{"formula": "cubic Cs₂LiYCl₆", "sg": "Fm-3m, no. 225", "case": "at 4 GPa", "xc": "GGA-PBEsol", "a-axis length [angstrom]": 9.949, "mass density [g/cm3]": 3.874, "nearest-neighbor distance averaged over all atoms [angstrom]": 2.652, "⟨dNN⟩ (Y site, 6-fold coordination) [angstrom]": 2.556, "lab value": "Cs2LiYCl6 (Fm-3m) at ambient pressure: density = 3.31 g/cm³; Cs2LiYCl6 (elpasolite (cubic K2NaAlF6 type), Fm-3m) at ambient pressure: a = 10.479 Å (powder X-ray diffraction)"}